First-principles data

An O atom (bonded to 1 In and 2 Zn; to 1 In, 1 Ga and 2 Zn without the defect; 2.14 Å from the defect) at an O vacancy (charge 0; the missing O was bonded to 1 In, 1 Ga and 1 Zn; nearest metals Zn at 1.6 Å, Ga at 1.8 Å, In at 2.5 Å, Zn at 2.6 Å and In at 3.1 Å) in amorphous InGaZnO<sub>4</sub> with a low mass density of 5.24 g cm⁻³ was studied in r²SCAN (remark: not checked against measurements; a learned potential made the glass; with the core hole its sign may differ), where its initial-state O 1s core-level binding energy shift relative to the O average in the defect-free film equals -0.31 eV and its initial-state O 1s core-level binding energy shift relative to the same atom in the defect-free structure equals -0.82 eV.